Computed values

At the LDA level, CaHg2 (space group Imma) shows a N(E) within ~0.2 eV of EF of 0.483 states/eV per atom.
At the GGA-PBEsol level, orthorhombic InLa6Sn3 (space group Pmm2) (remark: doubtful) shows a N(E) within ~0.2 eV of EF of 1.100 states/eV per atom.
According to GGA-PBEsol, rhombohedral Ag3Au2 (space group R-3m) (fixed Ni2Ag3 cell) has a N(E) within ~0.2 eV of EF of 0.243 states/eV per atom.
According to LDA, cubic Be2Zn (space group Fd-3m) has a N(E) within ~0.2 eV of EF of 0.122 states/eV per atom, a Voigt–Reuss–Hill shear modulus of 88.56 GPa, an aggregate Young's modulus Y (VRH) of 216.3 GPa, an elastic constant C11 of 239.3 GPa, an elastic constant C12 of 74.35 GPa and an elastic constant C44 of 92.88 GPa.